Calculated properties

compound; functional; remark; reaction energy with each species adsorbed separately [eV]
elementary step cyclo[C(CHCH2)CHCHCHCHCH]* → cyclo[C(CHCH)CHCHCHCHCH]* + H* on the Ru(10-11) surface; rev-vdW-DF2; not checked against measurements; -0.22